- GaN (gallium nitride), Zn_{Ga} center, charge 0, spin 1/2, about Cs symmetry, nucleus: Ga with 4 N at 1.93 to 1.95 Å, 1.94 Å from the atom with the most spin, mean of 2 alike: PBEsol on HSE06 geometries (remark: the isotropic part lacks core polarization) ⁶⁹Ga isotropic hyperfine coupling -39.4 MHz, ⁶⁹Ga anisotropic hyperfine parameter b (A∥ = a + 2b) 1.70 MHz